Computed values

We ran r²SCAN on ordered Ba0.5Sr0.5Zn2O3 (C2/m, No. 12) and found that its static dielectric constant is 29. We ran GGA-PBEsol on ordered Cs1.5K0.5S (P-4m2, No. 115) and found that its static dielectric constant is 8. We ran GGA-PBEsol on tetragonal scheelite NbLuO4 and found that its static dielectric constant is 23. Experiment gives NbLuO4 (C2/c) a static permittivity of 17.4 (ceramic, microwave frequency (GHz)). We ran r²SCAN on Ca2MgPAs (Cmc21) (+2.4% biaxial strain in the (010) plane) and found that its static dielectric constant is 15. When NaLuO2 (P63/mmc) (at 2 GPa) is calculated with r²SCAN, the static dielectric constant is 13. When La2TeSeO6F2 (P1, No. 1) is calculated with r²SCAN, the static dielectric constant is 9. When AlSrNaH6 (F-43m, No. 216) is calculated with r²SCAN, the static dielectric constant is 11. We ran r²SCAN on GaBiO2S (P4mm, No. 99) and found that its static dielectric constant is 29. We ran GGA-PBEsol on ZrPbO3 (P21/m, No. 11) (at 16 GPa) and found that its static dielectric constant is 24. Experiment gives ZrPbO3 (Pbam) at ambient pressure a static permittivity of 200 (ceramic, at 1 MHz). We ran r²SCAN on BiNbMg4N6 (Cm, No. 8) and found that its static dielectric constant is 11. When HfZnO3 (R3c, No. 161) (on the lattice of ZnGeO3) is calculated with GGA-PBEsol, the static dielectric constant is 14. When Ba2GeO4 (Ama2, No. 40) (on the lattice of Sr2GeO4) is calculated with GGA-PBEsol, the static dielectric constant is 11. We ran GGA-PBEsol on ZnS (P63mc, No. 186) and found that its static dielectric constant is 9. Experimentally, ZnS (phase not stated) has a static permittivity of 8.4 (radar frequency). When BeRb2Cs2As2 (R-3m, No. 166) is calculated with GGA-PBEsol (remark: doubtful), the static dielectric constant is 9. We ran GGA-PBEsol on ordered Mg0.5Cd0.25Zn0.25Se0.25S0.75 (Pm, No. 6) and found that its static dielectric constant is 8. When SrGeN2 (I-42d) is calculated with r²SCAN, the static dielectric constant is 14. When Cs2PdF6 (P-3m1) (at 10 GPa) is calculated with r²SCAN, the static dielectric constant is 5. We ran GGA-PBEsol on Al2MgSe4 (I-42m, No. 121) and found that its static dielectric constant is 8. When ordered Mg0.5Cd0.5S0.5Se0.5 (P3m1, No. 156) (+1% biaxial strain in the (0001) plane) is calculated with GGA-PBEsol (remark: doubtful), the static dielectric constant is 9. We ran GGA-PBEsol on GaTlLi2Te4 (I-4, No. 82) (remark: doubtful) and found that its static dielectric constant is 13. We ran r²SCAN on ordered Mg0.6Zn0.4Se0.4Te0.6 (R3m, No. 160) and found that its static dielectric constant is 9. When Bi2Ba2O5 (P21/c, No. 14) is calculated with GGA-PBEsol, the static dielectric constant is 32. We ran GGA-PBEsol on Fr2KIBr2 (C2/m) and found that its static dielectric constant is 6. We ran GGA-PBEsol on Al3AsSb2 (I-4m2) (remark: doubtful) and found that its static dielectric constant is 13.